{"formula": "AlN (wurtzite), Li content 2.08% and Ti content 4.17% of cation sites", "case": "stress-free, single Al45Ti2LiN48 special quasirandom structure, collective polarization reversal through the hexagonal-BN-like intermediate", "xc": "r²SCAN+rVV10", "average relative displacement of anions and cations on polarization reversal [Å]": 1.165, "path-averaged dynamical charge of the anion [e]": -2.98}
{"formula": "polar orthorhombic (Pca21) HfO2 with La on 6.25% of the cation sites and compensating vacancies on 1.56% of the O sites", "case": "(001) layer under equibiaxial strain of -2%, one Hf30La2O63 special quasi-random cell, domain-wall-free switching with interchange of spacer and polar sublayers", "xc": "r²SCAN+rVV10", "average relative displacement of anions and cations on polarization reversal [Å]": 0.569, "path-averaged dynamical charge of the anion [e]": -2.02}
{"formula": "GaN (wurtzite), Mg content 16.7% and Si content 16.7% of cation sites", "case": "(0001) epitaxial film, biaxial strain of -2%, alloy modelled by one Ga32Mg8Si8N48 SQS, spatially uniform P reversal passing through hexagonal BN-like layers", "xc": "r²SCAN+rVV10", "average relative displacement of anions and cations on polarization reversal [Å]": 1.319, "path-averaged dynamical charge of the anion [e]": -2.92}
{"formula": "polar orthorhombic (Pca21) Hf0.5Zr0.5O2 with C on 1.56% of the anion sites and compensating vacancies on 1.56% of the O sites", "case": "cell relaxed to zero stress, single Hf16Zr16CO62 SQS, all units switched together through Pbcm, oxygen penetrating the cation planes", "xc": "r²SCAN+rVV10", "average relative displacement of anions and cations on polarization reversal [Å]": 0.750, "path-averaged dynamical charge of the anion [e]": -2.10}
{"formula": "polar orthorhombic (Pca21) Hf0.5Zr0.5O2 with Sc on 12.5% of the cation sites and Mo on 6.25% of the cation sites", "case": "stress-free, one quasi-random Hf13Zr13Sc4Mo2O64 cell, uniform polarization reversal with oxygen crossing the cation planes, through Pbcm", "xc": "r²SCAN+rVV10", "average relative displacement of anions and cations on polarization reversal [Å]": 0.729, "path-averaged dynamical charge of the anion [e]": -2.04}
{"formula": "AlN (wurtzite), Mg content 16.7% and Ti content 16.7% of cation sites", "case": "(0001) epitaxial film, biaxial strain of 0%, alloy modelled by one Al32Mg8Ti8N48 SQS, spatially uniform P reversal passing through hexagonal BN-like layers", "xc": "r²SCAN+rVV10", "average relative displacement of anions and cations on polarization reversal [Å]": 1.133, "path-averaged dynamical charge of the anion [e]": -3.01}
{"formula": "AlN (wurtzite), Mg content 8.33% and Si content 8.33% of cation sites", "case": "(0001) epitaxial film, biaxial strain of -1%, alloy modelled by one Al40Mg4Si4N48 SQS, spatially uniform P reversal passing through hexagonal BN-like layers", "xc": "r²SCAN+rVV10", "average relative displacement of anions and cations on polarization reversal [Å]": 1.214, "path-averaged dynamical charge of the anion [e]": -2.96}
{"formula": "polar orthorhombic (Pca21) ZrO2 with Si on 3.12% of the cation sites and Ti on 3.12% of the cation sites", "case": "zero stress, single Zr30SiTiO64 SQS cell, homogeneous polarization switching with polar and spacer layers interchanged", "xc": "r²SCAN+rVV10", "remark": "the polar phase is strongly distorted", "average relative displacement of anions and cations on polarization reversal [Å]": 0.363, "path-averaged dynamical charge of the anion [e]": -1.97}
{"formula": "AlN (wurtzite), Zn content 16.7% and Si content 16.7% of cation sites", "case": "(0001) epitaxial film, biaxial strain of -2%, alloy modelled by one Al32Zn8Si8N48 SQS, spatially uniform P reversal passing through hexagonal BN-like layers", "xc": "r²SCAN+rVV10", "average relative displacement of anions and cations on polarization reversal [Å]": 1.273, "path-averaged dynamical charge of the anion [e]": -2.91}
{"formula": "polar orthorhombic (Pca21) HfO2 with Gd on 6.25% of the cation sites and compensating vacancies on 1.56% of the O sites", "case": "(001) layer under equibiaxial strain of -1%, one Hf30Gd2O63 special quasi-random cell, domain-wall-free switching with interchange of spacer and polar sublayers", "xc": "r²SCAN+rVV10", "average relative displacement of anions and cations on polarization reversal [Å]": 0.555, "path-averaged dynamical charge of the anion [e]": -1.98}
{"formula": "AlN (wurtzite), Be content 4.17% and Ge content 4.17% of cation sites", "case": "stress-free, single Al44Be2Ge2N48 special quasirandom structure, collective polarization reversal through the hexagonal-BN-like intermediate", "xc": "r²SCAN+rVV10", "average relative displacement of anions and cations on polarization reversal [Å]": 1.178, "path-averaged dynamical charge of the anion [e]": -2.97}
{"formula": "polar orthorhombic (Pca21) HfO2 with In on 6.25% of the cation sites and compensating vacancies on 1.56% of the O sites", "case": "uniform switching through the tetragonal structure, (111) film, ε_biax = +2%, one quasirandom Hf30In2O63 cell", "xc": "r²SCAN+rVV10", "remark": "the tetragonal structure is distorted", "average relative displacement of anions and cations on polarization reversal [Å]": 0.507, "path-averaged dynamical charge of the anion [e]": -1.94}
{"formula": "AlN (wurtzite), Mg content 8.33% and Zr content 8.33% of cation sites", "case": "(0001) epitaxial film, biaxial strain of +3%, alloy modelled by one Al40Mg4Zr4N48 SQS, spatially uniform P reversal passing through hexagonal BN-like layers", "xc": "r²SCAN+rVV10", "average relative displacement of anions and cations on polarization reversal [Å]": 0.983, "path-averaged dynamical charge of the anion [e]": -3.06}
{"formula": "polar Pca2₁ orthorhombic Hf0.5Zr0.5O2", "case": "uniform switching through the tetragonal structure, (011) film, ε_biax = -2%, one quasirandom Hf16Zr16O64 cell", "xc": "r²SCAN+rVV10", "average relative displacement of anions and cations on polarization reversal [Å]": 0.597, "path-averaged dynamical charge of the anion [e]": -1.98}
{"formula": "polar orthorhombic (Pca21) ZrO2 with Zn on 6.25% of the cation sites and W on 6.25% of the cation sites", "case": "zero stress, single Zr28Zn2W2O64 SQS cell, homogeneous polarization switching with polar and spacer layers interchanged", "xc": "r²SCAN+rVV10", "average relative displacement of anions and cations on polarization reversal [Å]": 0.552, "path-averaged dynamical charge of the anion [e]": -1.99}
{"formula": "GaN (wurtzite), Zn content 8.33% and Zr content 8.33% of cation sites", "case": "(0001) epitaxial film, biaxial strain of +2%, alloy modelled by one Ga40Zn4Zr4N48 SQS, spatially uniform P reversal passing through hexagonal BN-like layers", "xc": "r²SCAN+rVV10", "average relative displacement of anions and cations on polarization reversal [Å]": 1.161, "path-averaged dynamical charge of the anion [e]": -3.05}
{"formula": "polar orthorhombic (Pca21) ZrO2 with In on 6.25% of the cation sites and compensating vacancies on 1.56% of the O sites", "case": "uniform switching through the tetragonal structure, (001) film, ε_biax = -2%, one quasirandom Zr30In2O63 cell", "xc": "r²SCAN+rVV10", "average relative displacement of anions and cations on polarization reversal [Å]": 0.571, "path-averaged dynamical charge of the anion [e]": -2.05}
{"formula": "Al0.67Sc0.33N (wurtzite), Mg content 8.33% and Si content 8.33% of cation sites", "case": "stress-free, single Al24Sc16Si4Mg4N48 special quasirandom structure, collective polarization reversal through the hexagonal-BN-like intermediate", "xc": "r²SCAN+rVV10", "average relative displacement of anions and cations on polarization reversal [Å]": 1.045, "path-averaged dynamical charge of the anion [e]": -3.04}
{"formula": "polar orthorhombic (Pca21) HfO2 with Ti on 12.5% of the cation sites", "case": "(001)-oriented film at -2% epitaxial strain, biaxial, one Hf28Ti4O64 special quasirandom structure, uniform switching through the Pbcm phase, oxygen ions passing through the cation planes", "xc": "r²SCAN+rVV10", "average relative displacement of anions and cations on polarization reversal [Å]": 0.662, "path-averaged dynamical charge of the anion [e]": -1.97}
{"formula": "polar orthorhombic (Pca21) ZrO2 with Ce on 12.5% of the cation sites", "case": "(111) layer under equibiaxial strain of 0%, one Zr28Ce4O64 special quasi-random cell, domain-wall-free switching with interchange of spacer and polar sublayers", "xc": "r²SCAN+rVV10", "average relative displacement of anions and cations on polarization reversal [Å]": 0.527, "path-averaged dynamical charge of the anion [e]": -1.96}
{"formula": "wurtzite AlN with Ca on 8.33% of the cation sites and Zr on 8.33% of the cation sites", "case": "(0001) film at +3% biaxial strain, one quasi-random Al40Ca4Zr4N48 cell, uniform polarization reversal through the layered hexagonal structure", "xc": "r²SCAN+rVV10", "average relative displacement of anions and cations on polarization reversal [Å]": 0.990, "path-averaged dynamical charge of the anion [e]": -3.09}
{"formula": "polar orthorhombic (Pca21) ZrO2 with S on 1.56% of the anion sites", "case": "shift-across path via Pbcm (O crosses the cation planes), homogeneous reversal, Zr32O63S cell, zero stress", "xc": "r²SCAN+rVV10", "average relative displacement of anions and cations on polarization reversal [Å]": 0.663, "path-averaged dynamical charge of the anion [e]": -2.03}